Calculated properties

With r2SCAN, we obtain for hexagonal Al3Ir2Y (P6/mmm) a ΔE_f of -0.9 eV per atom.